Computed values

Bi₂Te₃, sheet by DFT (PBE) => E_vac − E_VBM 5.43 eV
chalcopyrite CuGaSe₂ (110), 7.9 Å film by DFT-LDA => E_vac − E_VBM 5.43 eV